Simulation summary

Formula & System & Functional & Remark & Shift of the onset of the O K-edge absorption (relative to the same atom without the defect) [eV] & Shift of the centroid of the O K-edge absorption (relative to the same atom without the defect) [eV] \\
\hline
amorphous phase of In-Ga-Zn-O with 2:3:1 cation stoichiometry & O atom (of a hydroxyl; neighbours Ga at 1.88 Å (which has 4 O), In at 2.15 Å (6 O); H at 0.988 Å; 0.99 Å from the defect) at interstitial H (charge +1; as a hydroxyl; nearest metals Ga at 2.4 Å, In at 2.5 Å, Ga at 2.5 Å, Ga at 2.8 Å and Ga at 3.0 Å) & r²SCAN with a full core hole & such values missed their lab check; a learned potential made the glass; includes a lasting rearrangement of the glass & 1.83 & 0.82 \\